DFT results

Co2Ge [Pnma] by DFT-PBE -> E_f -0.1 eV per atom
Au2AlCrO4 [P-3m1] by r2SCAN+U -> maximum local moment m_max 2.42 μ_B, magnetisation μ_0M 0.00 T, energy change from FM to the most stable non-FM ordering -9 meV per magnetic atom
VF3 [Pnma] by r2SCAN+U -> E_f -3.2 eV per atom; vs experiment: VF3 (R-3c): formation enthalpy -319 kcal/mol (298 K)
NaLi2N3 [P2/m] by DFT-r2SCAN -> mean atomic volume 10 Å³ per atom
Lu12Ni5Zn2 [Imm2] by the learned potential PET-OMATPES, at its own relaxed structure and not DFT's -> equilibrium volume predicted by a machine-learned interatomic potential 21.84 Å³ per atom, E_f (MLIP energies, MLIP-relaxed geometries) -0.328 eV per atom, machine-learned force field energy above the hull of competing phases at MLFF-optimised geometries 43 meV atom⁻¹
Ag2PdBr6 [C2/m] by HSEsol -> E_f -0.4 eV per atom
Li2CoO3 [Cmc21] by r2SCAN+U -> net magnetic moment μ 0.0 μB per atom
V2OsB2 [P4/mbm] by DFT-r2SCAN -> calculated E_g 0.0 eV